Calculated properties

substitutional nitrogen (N_O) near the interface in an amorphous Al2O3-on-In3GaZn2O8 stack, both layers amorphous, 2.4 Å into the amorphous In3GaZn2O8 from interface 1, at a site bonded to 2 Ga + 1 Zn; DFT (r2SCAN) (remark: one site in one model; a metastable level in HSE06; the glass itself may hold the carrier; includes a wider rearrangement of the stack; not converged with the cell's size; its depth differs with its charge; the same calculation in HSE06 missed its lab check); thermodynamic transition level ε(+5/+4) relative to the valence band maximum of amorphous In3GaZn2O8 1.07 eV
interstitial O near the a-HfO2/a-In3GaZn2O8 interface, 0.3 Å into the amorphous In3GaZn2O8 from interface 2, bonded to 1 Hf + 1 In + 1 O at charge 0, bonded to 2 Hf + 1 In at charge -2; DFT (r2SCAN) (remark: one site in one model; one charge is only metastable; the glass itself may hold the carrier; its depth differs with its charge; the same calculation in HSE06 missed its lab check); thermodynamic transition level ε(0/-2) relative to the valence band maximum of amorphous In3GaZn2O8 1.20 eV